Calculated properties

* substrate-free HfO₂ film 6 cation layers thick, cut parallel to the (100) plane of the cubic Fm-3m crystal, adsorbate density 2 H₂O/25 Å² on each face: r²SCAN on r²SCAN+rVV10 geometries (remark: not checked against measurements) total energy of the corresponding bulk phase relative to the bulk m-phase (P21/c) 233.2 meV per cation